Compound  System  Method  Remark  Result
amorphous InGaZnO4  In atom (bonded to 6 O at 2.08 to 2.54 Å), defect-free, quenched sample 2  HSE06 on r2SCAN geometries  such values missed their lab check, which had only other elements; a learned potential made the glass; the sign means little, as η is near 1  ¹¹⁵In C_Q 124 MHz
a-In$_{2}$O$_{3}$  In atom (bonded to 5 O; 3.75 Å from the defect) at an O vacancy holding one H (charge -1; as H on metal; the missing O was bonded to 3 In; nearest metals In at 1.8 Å, In at 1.9 Å, In at 2.2 Å, In at 3.5 Å and In at 3.5 Å)  HSE06 on r2SCAN geometries  such values missed their lab check, which had only other elements; a learned potential made the glass; it may ionize in a larger cell; metals trap two of the electrons, and in HSE06 such forms are almost never as stable as charge +1  ¹¹⁵In C_Q -399 MHz
amorphous indium gallium zinc oxide with an atomic ratio of In:Ga:Zn = 2:1:1  In atom (with a share of the trapped electrons; neighbours O at 2.15, 2.19, 2.41, 2.41 and 2.47 Å; nearest metal In at 2.86 Å; 1.87 Å from the defect) at an O vacancy (charge 0; the missing O was bonded to 3 In and 1 Ga; nearest metals In at 1.5 Å, In at 1.9 Å, Ga at 2.4 Å, In at 2.8 Å and Zn at 3.2 Å)  r2SCAN meta-GGA  such values missed their lab check, which had only other elements; a learned potential made the glass; includes a lasting rearrangement of the glass  ¹¹⁵In C_Q -344 MHz; asymmetry parameter η of the electric field gradient tensor 0.43
amorphous indium gallium zinc oxide with an atomic ratio of In:Ga:Zn = 3:2:1  In atom (bonded to 6 O; 2.61 Å from the defect) at interstitial H (charge +1; as a hydroxyl; nearest metals Zn at 2.4 Å, Ga at 2.5 Å, In at 2.6 Å, In at 2.9 Å and Ga at 3.0 Å)  LAK on r2SCAN geometries  such values missed their lab check, which had only other elements; a learned potential made the glass  ¹¹⁵In C_Q -142 MHz
amorphous indium gallium zinc oxide with an atomic ratio of In:Ga:Zn = 5:1:6  In atom (neighbours O at 2.07, 2.08 and 2.10 Å; H at 1.71 Å; nearest metal In at 3.15 Å; 1.71 Å from the defect) at an O vacancy holding one H (charge +1; as H on metal; the missing O was bonded to 4 In; nearest metals In at 1.9 Å, In at 2.3 Å, In at 2.3 Å, In at 2.4 Å and In at 3.8 Å)  r2SCAN meta-GGA  such values missed their lab check, which had only other elements; a learned potential made the glass  ¹¹⁵In C_Q -368 MHz; asymmetry parameter η of the electric field gradient tensor 0.80
amorphous ternary oxide containing indium and zinc in a mole ratio of 1 to 1  In atom (neighbours O at 2.10, 2.12, 2.13, 2.31 and 2.41 Å; H at 1.82 Å; nearest metal Zn at 3.11 Å; 1.82 Å from the defect) at interstitial H (charge -1; as H on metal; nearest metals In at 1.8 Å, In at 2.0 Å, In at 2.9 Å, In at 2.9 Å and In at 3.0 Å)  LAK on r2SCAN geometries  such values missed their lab check, which had only other elements; a learned potential made the glass; usually not the lowest form at this charge  ¹¹⁵In C_Q 329 MHz; asymmetry parameter η of the electric field gradient tensor 0.50
amorphous indium gallium zinc oxide with an atomic ratio of In:Ga:Zn = 3:1:2  In atom (bonded to 6 O; 3.84 Å from the defect) at an O vacancy (charge +2; the missing O was bonded to 1 In, 1 Ga and 2 Zn; nearest metals Ga at 1.9 Å, In at 2.4 Å, Zn at 2.4 Å, Zn at 2.9 Å and Zn at 3.0 Å)  r2SCAN meta-GGA  such values missed their lab check, which had only other elements; a learned potential made the glass; includes a lasting rearrangement of the glass  ¹¹⁵In C_Q -356 MHz; asymmetry parameter η of the electric field gradient tensor 0.72
amorphous indium gallium zinc oxide with an atomic ratio of In:Ga:Zn = 10:1:1  In atom (bonded to 5 O; to 6 O without the defect; 2.40 Å from the defect) at an O vacancy (charge +2; the missing O was bonded to 3 In; nearest metals In at 2.4 Å, In at 2.6 Å, In at 2.9 Å, In at 2.9 Å and Zn at 3.2 Å)  HSE06 on r2SCAN geometries  such values missed their lab check, which had only other elements; a learned potential made the glass  ¹¹⁵In C_Q -196 MHz